1. rutile TiO2 with 1 Hf for Ti in 8 formula units, (101) film clamped to the lattice of SnO2, space group P1, the ideal rutile cell's axes, single domain at 0 K and fixed strain: r²SCAN+rVV10 with PBEsol's Born charges and ε∞ (remark: this method missed its lab check; for one orientation of the dopants; the cell is polar, so this may be a frozen ferroelectric's response; r2SCAN+rVV10 missed a lab check of how strain shifts anatase's soft mode; undoped rutile TiO2 comes out much too soft) out-of-plane ΔP at 1 MV/cm (softer polarity) 12.49 μC/cm², stored energy density U (E = 1 MV/cm, out of plane, softer polarity) 6.14 J/cm³
2. gas-phase ligand exchange Mo(CH2CHCH2)Cp(CO)2 + Al(CH3)3 → Mo(CH2CHCH2)(CH3)(CO)2 + Al(CH3)2Cp: PBE0-D3(BJ)//ωB97X-D3(BJ) (remark: not checked against measurements) molar reaction enthalpy Δ_rH at T = 298 K 208.2 kJ/mol
3. star-C4 adsorbed on Ru/Si-terminated CsCl-type RuSi(110), star-C4: three bare carbon atoms around a fourth: optB88-vdW//rev-vdW-DF2 (remark: the same calculation in rev-vdW-DF2 missed its lab check) formation energy referenced to gas-phase CH4 and H2 8.45 eV
4. elementary step CH3C(CH)O* + O* → CH3C(C)O* + OH* on Rh(111): rev-vdW-DF2 TS C···H distance (bond cleavage) 1.43 Å, H···O distance in the TS geometry (bond making) 1.30 Å, imaginary frequency of the transition state (magnitude, rigid slab) 1694 cm^-1, net adsorbate charge at the transition state from Bader analysis -1.11 e, zero-point vibrational energy correction to the forward reaction barrier -0.19 eV
5. Al(N(CH3)2)(CH3)2/γ-TiAl(110) (Al termination): detailed balance with unit sticking on optB88-vdW//rev-vdW-DF2 (remark: the same calculation in rev-vdW-DF2 missed its lab check on binding energies; some starts fell apart, so it may be short-lived) log10(k_d/s⁻¹) for desorption at 200 °C 1.6, log10(k_d/s⁻¹) for desorption at 300 °C 4.7, log10(k_d/s⁻¹) for desorption at 400 °C 6.9
6. O-deficient, Be-doped monoclinic HfO2 (P21/c), 3.12% of cation sites holding Be and 1.56% of O sites empty for charge neutrality, cell and ions relaxed to zero stress, single Hf31BeO63 SQS cell: DFT (PBEsol) (remark: not checked against measurements) tr(ε_∞)/3 4.87
7. rearranged OH-bearing amorphous InGaZnO4 slab with 3.4 Br atoms per nm² in place of OH, reaction OH(surface) + 1/2 Br2(g) → Br(surface) + 1/2 O2(g) + 1/2 H2(g), 1.16 nm² surface cell: rev-vdW-DF2//r²SCAN+rVV10 (remark: not checked against measurements; a rebuilt layer, which a real surface needn't reach; one patch of a glass that a learned potential made) mean energy change of the reaction on going from zero to this coverage 1.22 eV
8. Ru(0001) (clean surface), reaction Ru(C6H6)(chd) → Ru(chd)* + C6H6* (Ru(C6H6)(chd) = (benzene)(1,3-cyclohexadiene)ruthenium) at a full inhibitor layer of (dimethylamino)trimethylsilane (bound by SiMe3(NMe2) → SiC5H14N* + ½ H2; 1.9 per nm²), 1.57 nm² supercell: optB88-vdW//r²SCAN+rVV10 (remark: not checked against measurements; from a constrained structure, not a true saddle; the inhibitors move aside, over an unknown barrier; the top may be a constrained point on the way into the layer) TS energy relative to separated reactants 0.19 eV, shift of the transition-state energy by the inhibitor, inhibited less uninhibited surface, each at its best site 2.58 eV
9. a-SiO2 with a surface OH coverage of 4.1 per nm², PH3 adsorbed, 1.45 nm² supercell: transition-state theory on HSE06-D3(BJ)//r²SCAN+rVV10 (remark: not checked against measurements; one patch of a glass that a learned potential made; the slab has a lower form) activation energy of non-dissociative desorption at 250 °C (Arrhenius) 0.44 eV, base-10 logarithm of the rate constant for desorption of the intact molecule in s⁻¹ at 150 °C 9.5, base-10 logarithm of the rate constant for desorption of the intact molecule in s⁻¹ at 250 °C 10.5, base-10 logarithm of the rate constant for desorption of the intact molecule in s⁻¹ at 350 °C 11.2, base-10 logarithm of the rate constant for desorption of the intact molecule in s⁻¹ at 450 °C 11.6
10. perovskite SrTiO3 with 1 Sr replaced by Na and 1 O by F in a supercell of 8 formula units, lowest-energy configuration found, zero stress, space group Cm, pseudocubic axes with a ≤ b ≤ c: DFT (PBEsol) (remark: not checked against measurements) cell length a 3.888 Å, lattice parameter b 3.888 Å, lattice parameter c 3.892 Å, V per formula unit 58.85 Å^3, average bond angle at the anions bridging octahedra 168.9 °, maximum deviation from 90° of the angles between lattice vectors 0.1 °
11. LaF3(0001) facet, ligand transfer F* + Si(CH3)4 → CH3* + SiF(CH3)3, which hands CH3 to a top La atom (originally bonded to 9 F), 1.33 nm² surface cell: r²SCAN+rVV10 carbon-lanthanum distance in the transition-state geometry, for the bond that forms 2.58 Å, silicon-fluorine distance in the transition-state geometry, for the bond that forms 1.71 Å, silicon-carbon distance in the transition-state geometry, for the bond that breaks 2.71 Å, fluorine-lanthanum distance in the transition-state geometry, for the bond that breaks 2.63 Å, lower bound on the imaginary frequency of the transition state 152 cm^-1
12. an adlayer of CH on Cu(111), 0.9 nm² cell: rev-vdW-DF2 (remark: the surface itself rearranges) E_form per adsorbate (mean, 6.7 nm⁻², reference states CH4(g), H2(g)) 2.42 eV, E_form per adsorbate (mean, 10.0 nm⁻², reference states CH4(g), H2(g)) 2.59 eV
13. Ti3O5 (C2/m): r²SCAN+rVV10//rev-vdW-DF2 (remark: not checked against measurements) Δ_fH at T = 298 K, harmonic, referenced to Ti(s) + O2(g) at p(O2) = 1 bar -3.281 eV/atom
14. SrTiO3 in its perovskite form, (111) film clamped to the lattice of SrMoO3, space group Cc, pseudocubic axes a ≤ b ≤ c, single domain at 0 K and fixed strain: r²SCAN+rVV10 with PBEsol's Born charges and ε∞ (remark: this method missed its lab check; functionals disagree over twofold along one direction; functionals give different space groups; the cell is polar, so this may be a frozen ferroelectric's response; omits the quantum motion that keeps real SrTiO3 non-polar) smallest principal component of the static permittivity tensor 80.5, median eigenvalue of the static permittivity tensor ε_s 121, largest principal zero-frequency dielectric constant 299
15. monoclinic HfO2 (P21/c), S on O's site, on the O site with 3 Hf neighbours at a mean 2.08 Å, net spin 0 μB at charge +6 and 1 μB at charge +5, in a metastable form at charge +6: HISS (remark: it has rearranged away from the named sites; the same atoms are lower as another defect; one charge is never the lowest (negative U); an unsure charge correction; such values missed their lab check) relaxation energy in charge state +6, from the equilibrium geometry of charge state +5 2.64 eV, relaxation energy in charge state +5, from the equilibrium geometry of charge state +6 2.85 eV
16. aqueous cleavage of the Al-O bond of [AlF2(H2O)3-OH2]⁺ by water, aqua ligand exchange, in pure water, 3 extra water molecules treated explicitly: DLPNO-CCSD(T)/CBS//B3LYP-D4 plus ωB97M-V/SMD solvation (remark: this method missed its lab check; the change with temperature is unreliable; ωB97M-V's barriers on metals are below measured ones) log10(k_Eyring/s⁻¹) per bond at 80 °C in pure water 6.8, log10(k_Eyring/s⁻¹) per bond at 160 °C in pure water 6.3
17. SiH2Br(ads) on the mixed Sc–Si termination of ScSi(010) (unit cell edges c < a < b): r²SCAN+rVV10//rev-vdW-DF2 (remark: the same calculation in rev-vdW-DF2 missed its lab check; a bond is so stretched that an adsorbate may be little more than its pieces; some starts fell apart, so it may be short-lived) formation energy w.r.t. SiH4(g) + HBr(g) + H2(g) -2.79 eV
18. the aqueous cleavage of the In-P bond of In(OH)2(H2O)-PH2 (a cluster model of InP) by water, 1 further explicit water, in pure water, hydrolysis: r²SCAN-D4/SMD//B3LYP-D4 (remark: this method missed its lab check; in ωB97M-V/SMD it lies below a neighboring minimum, so is no barrier from that side; includes the metal's uptake of water; the metal may hold too few waters) Gibbs free energy change ΔG on going from the separated reactants to the second TS (In–P scission) at 25 °C 45.0 kJ/mol
19. interstitial C in a stack of amorphous SiO2 between Ru(0001) electrodes with 1.1 more O per nm², 1.0 Å from the electrode's outer plane at interface 1, 10.5×10¹³ per cm²: DFT (r2SCAN) (remark: one site in one model) number of electrons transferred from the defect to the electrode (Bader) -0.65, shortest bond distance from the C atom, to a neighboring Ru 1.91 Å, charge state of the C atom by Bader charge partitioning -0.68 e
20. 4H-SiC, vacancy–arsenic defect pair (VSi–AsSi), 4H polytype, charge -2, spin 1/2, on the quasi-cubic site of Si and the quasi-cubic site of Si, about C1 symmetry, nucleus: C with 3 Si at 1.83 to 1.84 Å, with the most spin: DD-PBE0 on HSE06 geometries ¹³C isotropic hyperfine parameter a_iso 101 MHz, dipolar part of the ¹³C hyperfine interaction, (A∥ − A_iso)/2 55.5 MHz, spin-up minus spin-down electron count in the atom's Voronoi cell 0.630 electrons
21. otherwise saturated Cl/Si(001)-(2×1) surface, reaction SiHCl3(g) → SiCl3* + H* (dissociative adsorption) at the two atoms of one dimer (bare Si and bare Si), 2.36 nm² supercell: transition-state theory on HSE06-D3(BJ)//r²SCAN+rVV10 (remark: r2SCAN+rVV10 missed its lab check on barriers) log10 of the first-order rate constant in s⁻¹ for barrier crossing from the adsorbed state at 800 °C 9.0, log10 of the first-order rate constant in s⁻¹ for barrier crossing from the adsorbed state at 1000 °C 9.5
22. Ni(CH2CHCH2)(CH2CHCH) on Ni(111): rev-vdW-DF2 adsorbate net charge from Bader charge analysis -0.39 e, ΔWF on adsorption, 0.85 nm² per adsorbate -1.18 eV, maximum harmonic vibrational wavenumber of the adsorbate 3114 cm^-1
23. amorphous indium gallium oxide with an atomic In:Ga ratio of 3:1, O atom (bonded to 1 In and 2 Ga; 2.83 Å from the defect) at an O vacancy holding one H (charge +1; as H on metal; the missing O was bonded to 2 In and 2 Ga; nearest metals Ga at 2.0 Å, In at 2.1 Å, Ga at 2.3 Å, In at 2.7 Å and Ga at 3.3 Å): HSE06 on r²SCAN geometries (remark: such values missed their lab check; a learned potential made the glass) C_Q (e²qQ/h) of ¹⁷O 5.02 MHz
24. MgO, hydrogen–boron defect pair (H_i–B_Mg), charge +2, Cs symmetry, local vibrational mode: the 5th highest of 7, mostly of atoms other than the defect's H and B: DFT (r2SCAN) (remark: its lab check passed, but had no case like this) harmonic frequency 860 cm^-1
25. all-bcc W(110)/Mo(110)/W(110) junction with 7 atomic layers of Mo, lowest layer listed first, strain within 0.4%, close-packed rows parallel: DFT (r2SCAN) (remark: an idealized interface) electrons lost per unit area by the lower W (Bader analysis, negative if gained) -0.7 e/nm², Q_Bader/A of the Mo 1.4 e/nm², net sheet charge density of the upper W (Bader partitioning) -0.7 e/nm²
26. a-Si3N4 with 4.3 NH2/nm² and 4.3 NH/nm², C atom (bonded to 3 H and N; C-N 1.48 Å; one of 7 alike) of intact adsorbed Hf(NMe2)4, θ = 0.86 nm⁻²: HSE06 ΔSCF on r²SCAN+rVV10 geometries (remark: its lab check passed, but had no case like this; one small patch, and a learned potential made the glass; the surface is metastable, as it has a lower form; a bond of the surface opens) carbon 1s ionisation energy referred to the adsorbate-free surface's vacuum level after calibration against a single measured line 289.91 eV
27. MgAg2In (Fm-3m): TASK (remark: not checked against measurements; the lattice has imaginary phonons at 295 K in one or more functionals) Fermi surface area (both spin channels included) 25.1 Å⁻², average Fermi velocity 15.5 ×10⁵ m/s, Fermi-level DOS per atom 0.191 states/(eV atom)
28. the gas-phase dissociation nBu → CH3CH2CH2CH + H, parent molecule: butyl radical: r²SCAN-D4//ωB97X-D3(BJ) (remark: not checked against measurements; a ground state's spin is unsure) bond dissociation energy (BDE) at 0 K 4.46 eV
29. cobalt (0001) with 100% of its fcc hollows filled by adsorbed H, H2 adsorbed, 0.84 nm² supercell: r²SCAN+rVV10 shortest H–Co distance between the molecule and the surface (H in the molecule, Co in the surface) 3.31 Å, Bader net charge of the adsorbate -0.01 e
30. aqueous conversion of [Fe(C3H6NO3)(H2O)4]²⁺ (octahedral, sextet, ligand bound by 1 alcohol O and 1 carboxyl O, protonated at amine N) to [Fe(C3H7NO3)(OH)(H2O)4]²⁺ (octahedral, sextet, ligand bound by 1 carboxyl O, protonated at alcohol O and amine N), balanced by liquid water; ligand, in any protonation state: L-serinate: LC-ωPBE-D3(BJ)/SMD//B3LYP-D4 with no outer waters (remark: not checked against measurements) change in standard Gibbs free energy at 25 °C 15.1 kJ/mol
31. dissociative electron capture by gaseous ReOF2 to give ReOF + F⁻: r²SCAN-D4//ωB97X-D3(BJ) (remark: not checked against measurements) 0 K thermochemical threshold energy 2.32 eV
32. gaseous WBr⁻, quintet, anion of: tungsten monobromide: r²SCAN-D4//ωB97X-D3(BJ) (remark: a ground state's spin is unsure) E_el(septet) − E_el(quintet) -0.07 eV